Calculated properties

Cu₂WSe₄ (No. 121) was studied in vdW-DF-cx, where its crystal density equals 6.46 g/cm3 and its ΔE vs. competing phases equals 49 meV per atom.
Within GW (G₀W₀@r2SCAN), Al₄CO₄ (No. 36) (start: r²SCAN) is found to have a calculated band gap of 6.26 eV.
the Pt₃Ge/Re/Ru(0001) heterostructure subjected to +2% strain at T = 250 °C was studied in RPBE harmonic vibrations, where its metal–CO stretching wavenumber at the top site equals 423 1/cm and its stretching frequency ν(C–O) for top-site CO equals 2057 1/cm.
Within r²SCAN, ScSF (No. 87) is found to have a crystal density of 2.99 g/cm3 and a cohesive energy of the solid of 5.59 eV per atom.
Within r2SCAN+rVV10, Cd₂SnF₆ (No. 162) is found to have an enthalpy of formation of -2.39 eV per atom.
ZrTaTe₄ (No. 8) was studied in r2SCAN+rVV10, where its crystal density equals 7.40 g/cm3, its ΔE vs. competing phases equals 91 meV per atom, its cohesive energy of the solid equals 4.71 eV per atom and its density of states at the Fermi energy equals 0.22 per eV per atom.
RbPb₂F₅ (No. 140) was studied in r²SCAN, where its magnetic moment equals 0.00 μ_B/atom.
(Li, S)-codoped ZnTe (10^18.85 and 10^20.7 cm⁻³, respectively) grown at 1000 °C and an anion share of 1 was studied in HSE (33% exact exchange) defect energies in mass action, where its log₁₀ of the free-hole density nh in cm⁻³ equals 18.87, its log10 of the compensating charge concentration in cm⁻³ equals 16.4 and its dopant supersaturation equals -0.189 eV.